Calculations on As substituting for Bi (As(Bi)) in tetragonal zircon BiVO₄ in I4₁/amd (1 in 6) with optB88-vdW (remark: doubtful: it includes the strain energy of another functional's geometry) yield a substitution energy of 1.77 eV.
Calculations on substitutional Sc (Sc(Co)) in hcp Co in P6₃/mmc (1 in 36) with SevenNet-l3i5 (machine-learned potential) yield a substitution energy of -0.58 eV.
With r2SCAN+rVV10, we obtain for Ir substituting for Co (Ir(Co)) in monoclinic Hf₄CoBi₂ in C2/c (1 in 4) (remark: doubtful: it includes the strain energy of another functional's geometry) a substitution energy of -1.36 eV.
With PET-MAD-S 1.6 (machine-learned potential), we obtain for Si substituting for Ga (Si(Ga)) in cubic ordered In₀.₇₅Ga₀.₂₅Bi in P4̄3m (1 in 4) a substitution energy of 1.15 eV.
Calculations on Al substituting for Pt (next to 6 S) in a sheet of Pt3SeS5 (1 in 9) with DFT-PBEsol yield a substitution energy of -0.71 eV.
With PET-OMat-S (machine-learned potential), we obtain for In substituting for Si in La3CuSiS7 in P63 (1 in 4) a substitution energy of 1.38 eV.
With DFT-PBEsol, we obtain for Si substituting for Sb (Si(Sb)) (4-fold site) in orthorhombic Sr₂Ag₄BiSb₃ in C222 (1 in 9) (remark: doubtful) a substitution energy of 0.71 eV.
With DFT-r2SCAN, we obtain for Zn substituting for Al (Zn(Al)) in orthorhombic InGa₂AlAs₄ in Amm2 (1 in 4) a substitution energy of 1.10 eV.
Calculations on Ca substituting for Ba (Ca(Ba)) (site 1 of 2) in trigonal Ba₃Hf₂InO₉ in P3̄m1 (1 in 6) with r2SCAN+D3(BJ)-ATM yield a substitution energy of 0.75 eV.
With r2SCAN-L, we obtain for H substituting for O (H(O)) in tetragonal Ni₂InO₄ in I4₁/amd (1 in 16) (remark: doubtful: it includes the strain energy of another functional's geometry) a substitution energy of 2.64 eV.
With DFT-r2SCAN, we obtain for Mn substituting for Sc (Mn(Sc)) (site 2 of 2) in rhombohedral Y₂Sc₂GaN₅ in R3m (1 in 6) a substitution energy of 3.97 eV.
Calculations on Se substituting for S (Se(S)) (next to 5 Cd and 1 Sn) in tetragonal Cd₃SnS₄ in P4/mmm (1 in 16) with r2SCAN-L (remark: doubtful: it includes the strain energy of another functional's geometry) yield a substitution energy of 0.17 eV.
With DFT-PBEsol, we obtain for Cd substituting for Si in wadsleyite (Mg2SiO4) in Imma (1 in 8) a substitution energy of 9.39 eV.
With MACE-MPA-0 (machine-learned potential), we obtain for S substituting for Se (S(Se)) (next to 4 In) in rhombohedral CaMnIn₄Se₈ in R3m (1 in 16) a substitution energy of 0.03 eV.
With DFT-PBEsol, we obtain for Cd substituting for Mg (Cd(Mg)) in tetragonal MgMn₂Rh₃ in P4/mmm (1 in 4) a substitution energy of 0.62 eV.
Calculations on C substituting for N (site 2 of 3) in Hf3Zr2TiN6 in P-3m1 (1 in 24) with SevenNet-l3i5 (machine-learned potential) yield a substitution energy of 1.39 eV.